First-principles data

CSi$_5$ (space group C2/m) by GGA-PBEsol -> formation energy per atom 0.15 eV per atom
KBeSb (space group P$\bar{6}$m2) by AM05 (remark: without LO-TO splitting) -> ω$_{max}$(Γ) 504 cm-1
Mg$_3$Zn$_3$S$_2$Te$_4$ (space group P1) by HSE -> volume per atom 27.6 Å3/atom
BaSrPd$_4$Sn$_4$ (space group P$\bar{1}$) by PET-OMAD-S (machine-learned potential) -> aggregate shear-wave velocity V$_S$ 1.351 km s⁻¹, elastic Debye temperature θ$_D$ 157.9 K
Sc3In3GaN7 (space group R3m) by HSE03 -> calculated bandgap energy 1.51 eV
Hf$_2$AgCu (space group P4mm) by GGA-PBEsol -> volume per atom 17.6 Å3/atom
MgWRu$_2$ (space group P4/mmm) by GGA-PBEsol -> density of electronic states g(E) within roughly 0.2 eV on either side of the Fermi level 0.382 states/eV per atom, average Fermi velocity 4.292 10⁵ m/s, Hill shear modulus 103.2 GPa, Young's modulus (Voigt–Reuss–Hill average) 262.2 GPa, elastic constant C$_{11}$ 335.5 GPa, elastic constant C$_{12}$ 168.6 GPa
SrScZn$_4$ (space group Pmmm) by r²SCAN -> volume per atom 20.2 Å3/atom
CdZn4S4Se (space group R3m) by GGA-PBEsol -> conduction-band effective mass 0.14 m₀
K$_2$SCl$_4$ (space group I4/mmm) by vdW-DF2 -> softest optical mode frequency at q = 0 (negative if unstable) 50.23 cm-1
LiNaNb$_2$O$_6$ (space group Pmm2) by r²SCAN (remark: without LO-TO splitting) -> ω$_{max}$(Γ) 862 cm-1
LaYCu$_2$S$_4$ (space group P$\bar{3}$m1), +1.5% biaxial strain in the (11-20) plane by optB88-vdW -> volume per atom 28.1 Å3/atom
MgLa$_2$ (space group Cmcm) by N12-SX -> calculated bandgap energy 0.00 eV
NbVMo2 (space group Imm2) by r²SCAN -> D$_{calc}$ 8.954 g/cm³, mean NN distance 2.702 Å, lattice parameter a 3.148 Å, length of lattice vector b 4.413 Å, unit-cell edge length c 8.963 Å, mean V-site bond distance (CN = 8) 2.730 Å
In5P2As2Sb (space group I-4m2) by PET-OMat-S (machine-learned potential) -> softest optical mode frequency at q = 0 (negative if unstable) 37.54 cm-1, average lattice thermal conductivity at 300 K 11.35 W m-1 K-1, phonon thermal conductivity κ$_{ph}$ in the plane normal to c at 300 K 13.00 W m-1 K-1, directionally averaged lattice thermal conductivity at 300 K without isotope scattering 11.38 W m-1 K-1
ZnHgTe$_2$ (space group P$\bar{4}$m2) by HSE -> calculated direct band gap 0.939 eV